DFT results

Task: estimate the PBE result for KBiZr2O6 (space group Pmm2) (uniaxially strained by +3.6% along [010]).
Answer: lattice constant a 4.108 Å, lattice constant b 8.718 Å, lattice constant c 4.198 Å, density 5.815 g/cm³, mean distance to the nearest neighbour 2.173 Å and shortest distance from Zr to its first shell of neighbours 1.993 Å

Task: estimate the HSE06@PBE result for ferroelectric orthorhombic HfO2 (uniaxially strained by -1.6% along [010]).
Answer: calculated band gap 6.34 eV
Experiment gives unstrained HfO2 (phase not stated) a band gap of 5.9 eV.